- Sc4ZnMgO8 in F-43m, -2.4% [001] uniaxial strain: r2SCAN calculated min. direct gap 4.164 eV
- WSeS, sheet, +0.75% uniaxial strain along a shortest lattice vector: HSE06@PBE calculated min. direct gap 2.132 eV
- TiZrPb2O6 in P4mm, -3% (100) biaxial strain: PBEsol calculated min. direct gap 2.337 eV
- YRbS2 in R-3m: LDA calculated min. direct gap 2.680 eV
- K2SnBr6 in P21/c: HSE06@PBE calculated min. direct gap 2.869 eV
- Al6N5P in Cm, at the lattice parameters of Ga6N5P: HSE06 calculated min. direct gap 1.258 eV
- zinc-blende AlP: HSE06 calculated min. direct gap 4.068 eV; vs lab value: smallest direct gap 3.6 eV (298 K, at zone centre)
- AlGaIn2S6 in P-6m2, 1 GPa: PBE0@PBE calculated min. direct gap 2.102 eV
- CsLuTi2O6 in Amm2: mBJ calculated min. direct gap 3.749 eV
- Al2GaInN4 in P3m1, +3% strain along the [0001] axis, no transverse cell relaxation: GW (G0W0@PBE) calculated min. direct gap 1.744 eV
- Al2AsSb in R3m, -3% [0001] uniaxial strain: HSE06@PBE calculated min. direct gap 1.082 eV
- SnSi7C8 in P3m1: HSE06@PBE calculated min. direct gap 3.572 eV